Simulation summary

| Crystal | Symmetry | System | expt. | Theory | Remark | Result |
|---|---|---|---|---|---|---|
| Ba₂Ni₂Ir | R-3m, #166 | - | - | r²SCAN+rVV10 | - | iridium electric field gradient (Vzz) 15.4 ×10²¹ V/m²; Ir-site field-gradient asymmetry parameter 0.00; magnitude of CQ(Ir) 303 MHz; highest NQR transition frequency for Ir 152 MHz |
| Ni(001) on an α-cristobalite-structured SiO₂(111) substrate | - | - | Ni on SiO2 (amorphous): Schottky barrier for electrons = 3.65 eV (film, metal Fermi level to SiO2 conduction band edge) | r²SCAN+rVV10 with HSE06 band edges | - | n-type Schottky barrier height 4.41 eV |
| Na₂PtO₃ | Fddd, #70 | - | - | r²SCAN + SOC | - | intrinsic carrier concentration at 900 K 5.8e+15 per cm³ |
| MnNiGa₂ | P4/mmm, #123 | - | - | r²SCAN + SOC | - | mL(Mn) with spins along the c direction 0.009 Bohr magnetons; orbital magnetic moment of manganese with spins along the a axis 0.019 Bohr magnetons |
| Sr2CaAsN | Imma | - | - | HSE06 + SOC | - | ratio of electrical conductivity to relaxation time at 600 K without doping 6.4e-05 ×10¹⁸ per Ω m s; ratio of electrical conductivity to relaxation time at 900 K without doping 0.0042 ×10¹⁸ per Ω m s |
| Mg₂PtZn₆ | C2/m, #12 | - | - | r2SCAN | - | platinum electric field gradient (Vzz) -17.9 ×10²¹ V/m²; Pt-site field-gradient asymmetry parameter 0.66 |
| Ba3Pt | Cmmm | - | - | r²SCAN+rVV10 | - | worst-axis ρ0λ 70.3 ×10⁻¹⁶ Ω m² |
| Na3InCl6 | P-31c | holes | - | HSE06 + SOC | The holes are so heavy that they may hop rather than move in bands, which the calculation assumes | maximum power factor per unit relaxation time (PF/τ) at 600 K 8.6 ×10¹⁰ W/(m K² s); maximum power factor per unit relaxation time (PF/τ) at 900 K 8.8 ×10¹⁰ W/(m K² s) |
| V₂CrNi | P4/mmm, #123 | - | - | r²SCAN + SOC | - | mL(Cr) with spins along the c direction -0.003 Bohr magnetons; orbital magnetic moment of chromium with spins along the a axis -0.003 Bohr magnetons |
| BaAuGa11 | C2/m | 197Au Mössbauer spectrum | - | r2SCAN | - | nuclear quadrupole splitting of Au 0.45 mm/s; gold electric field gradient (Vzz) 4.10 ×10²¹ V/m²; Au-site field-gradient asymmetry parameter 0.48 |
| L-Mg₂NF | - | carbon-for-nitrogen substitution (C_N) | - | r²SCAN with HSE06 band edges | further charges may be stable | ZPL energy for electron capture by the 0 charge state 1.81 eV; lattice relaxation energy for electron capture by the 0 charge state 0.89 eV; average phonon energy ⟨ħω⟩ for electron trapping at a defect of charge 0 62 meV; S (Huang–Rhys, lower bound) for e⁻ capture at q = 0 14.4; classical energy barrier to non-radiative electron capture by the defect in charge state 0 0.24 eV; peak photon energy emitted if electron capture by the 0 charge state is radiative 0.92 eV |
| InAl₃P₄ | P-43m, #215 | nickel-for-indium substitution (Ni_In) | - | HSE06 | further charges may be stable | ZPL energy for electron capture by the 0 charge state 1.68 eV; lattice relaxation energy for electron capture by the 0 charge state 0.23 eV; average phonon energy ⟨ħω⟩ for electron trapping at a defect of charge 0 40 meV; peak photon energy emitted if electron capture by the 0 charge state is radiative 1.45 eV; 300 K emission peak width (FWHM) for capture of a CBM electron by the 0 charge state 0.28 eV |
| strontium molybdate(IV) | C2/m, #12 | - | - | r²SCAN+U shifted to the HSE06 gap | - | refractive index at 589 nm 1.96 |
| BaWTeO₅F₂ | P2₁/c, #14 | tungsten-on-tellurium antisite defect (W_Te) | - | r²SCAN with HSE06 band edges | - | charge-state transition level (2+/1+) referenced to the VBM 3.21 eV; charge-state transition level (2+/1+) under the CBM 1.32 eV; charge-state transition level (1+/0) referenced to the VBM 3.35 eV; charge-state transition level (1+/0) under the CBM 1.19 eV; charge-state transition level (0/1−) referenced to the VBM 3.79 eV; charge-state transition level (0/1−) under the CBM 0.75 eV |
| YCo₂SiP | I4mm, #107 | - | - | r²SCAN + SOC | - | magnetic anisotropy energy density -0.46 MJ/m³; MCA energy -0.10 meV per magnetic atom |
| SrZnPF | P4/nmm | - | - | GW (G₀W₀@r²SCAN) | - | computed Eg^dir 2.11 eV |
| (O2)FeF6 | P-1 | - | - | r²SCAN+rVV10 | - | Fe-site field-gradient asymmetry parameter 0.22 |
| PuIrIn₅ | P4/mmm, #123 | - | - | r2SCAN | - | iridium electric field gradient (Vzz) -1.36 ×10²¹ V/m²; Ir-site field-gradient asymmetry parameter 0.00; magnitude of CQ(Ir) 26.8 MHz; highest NQR transition frequency for Ir 13.4 MHz |
| ZnGaON | Pca21 | Li on Zn's site | - | DD-RSH-CAM | further charges may be stable | charge-state transition level (0/1−) referenced to the VBM 1.50 eV; charge-state transition level (0/1−) under the CBM 1.93 eV |
| AgCu₂SbS₄ | I-42m, #121 | - | - | GW (G₀W₀@HSE06) | - | computed band-gap energy 0.86 eV |
| CaYAuTe₃ | C2/m, #12 | 197Au Mössbauer parameters | - | r²SCAN+rVV10 | - | nuclear quadrupole splitting of Au 1.11 mm/s; gold electric field gradient (Vzz) 9.68 ×10²¹ V/m²; Au-site field-gradient asymmetry parameter 0.69 |
| brannerite-type zinc metavanadate | C2/m, #12 | silicon-for-vanadium substitution (Si_V), optimal growth conditions for forming the defect | - | r²SCAN with HSE06 band edges | - | defect formation energy at the valence band maximum (q = +2) 0.36 eV; defect formation energy at the valence band maximum (q = 0) 2.64 eV; defect formation energy at the valence band maximum (q = -1) 3.93 eV |
| SnNb2O6 | C2/c | - | - | r²SCAN + SOC | - | ratio of electrical conductivity to relaxation time at 900 K without doping 8.3e-05 ×10¹⁸ per Ω m s |
| BaGaSbS₄ | P2₁/m, #11 | - | - | r²SCAN+rVV10 | - | computed direct-gap volume deformation potential aV 0.46 eV |
| MgCd2Se2S | Cmc21 | - | - | r²SCAN+rVV10 and r²SCAN | - | polaron effective mass mp* (holes) 1.6 m₀ |
| Au2SnGe | R-3m | 197Au Mössbauer spectrum | - | r2SCAN | - | nuclear quadrupole splitting of Au 0.34 mm/s; gold electric field gradient (Vzz) 3.16 ×10²¹ V/m²; Au-site field-gradient asymmetry parameter 0.08 |
| Hf₂PtGe₂ | C2/m, #12 | - | - | r2SCAN | - | platinum electric field gradient (Vzz) 11.8 ×10²¹ V/m²; Pt-site field-gradient asymmetry parameter 0.23 |
| Ni₂IrInB | P4/mmm, #123 | - | - | r2SCAN | - | modulus of rigidity 67.1 GPa; elastic anisotropy index Aᵁ 1.9 |
| NbCoNiGa | F-43m, #216 | - | - | r²SCAN + SOC | - | magnetic anisotropy energy density -0.29 MJ/m³; MCA energy -0.097 meV per magnetic atom |
| Ru₂HfSi | Fm-3m, #225 | carbon-for-silicon substitution (C_Si) | - | HSE06 | - | charge-state transition level (2−/3−) referenced to the VBM 0.43 eV; charge-state transition level (2−/3−) under the CBM 0.41 eV; charge-state transition level (3−/4−) referenced to the VBM 0.55 eV; charge-state transition level (3−/4−) under the CBM 0.28 eV |
| Y2Ni15Ir2 | R-3m | - | - | r²SCAN + SOC | - | magnetic anisotropy energy density -4.51 MJ/m³; MCA energy -0.40 meV per magnetic atom |
| pyrite-type platinum diarsenide | - | at the r²SCAN equilibrium geometry | band gap = 0.8 eV (polycrystal, thermal gap, approximate, sintered sample, from 700-1000 K data, resistivity vs temperature) | G₀W₀@HSE06 | - | computed band-gap energy 0.56 eV |